Q: What does vdW-DF3-opt2 give for La2 Mg1 in No. 139?
A: The formation energy from the elements is 0.0 eV/atom.